Simulation summary

* Ti15CrC16 (titanium chromium carbide) (Im-3m): r2SCAN magnetic moment 0.00 μB/atom
* KBaMn4Cu2As5 (I4mm): r2SCAN magnetic moment 0.00 μB/atom
* InHfPSe6 (P-1): r²SCAN+rVV10 magnetic moment 0.00 μB/atom
* Li8Mn3Sn4O15 (lithium manganese tin oxide) (Cm): r²SCAN+U magnetic moment 0.00 μB/atom
* CuIn3Si2 (copper indium silicide) (Pbcm): r2SCAN magnetic moment 0.00 μB/atom
* La2ZnNiS5 (lanthanum zinc nickel sulfide) (Pbcm): r²SCAN+rVV10 magnetic moment 0.00 μB/atom
* Sc3Ge (scandium germanide) (Cmcm): r2SCAN magnetic moment 0.00 μB/atom
* TiBN2 (C2): r2SCAN magnetic moment 0.00 μB/atom
* Ag3ZrNbS5 (silver zirconium niobium sulfide) (P4mm): r²SCAN+rVV10 magnetic moment 0.00 μB/atom
* Ir2SiO7 (R-3m): r²SCAN+rVV10 magnetic moment 0.00 μB/atom
* Li3MgNi3OsO8 (P2): r²SCAN+U magnetic moment 0.00 μB/atom
* BaTh2O2N2 (R-3m): r2SCAN magnetic moment 0.00 μB/atom
* Y2Cu5Bi (Cmcm): r2SCAN magnetic moment 0.00 μB/atom
* Be4SnS4 (beryllium tin sulfide) (I4/m): r²SCAN+rVV10 magnetic moment 0.00 μB/atom
* YCu5S4 (yttrium copper sulfide) (C2/c): r²SCAN+rVV10 magnetic moment 0.00 μB/atom
* intermetallic MoCrRh6 (P-6m2): r2SCAN magnetic moment 0.00 μB/atom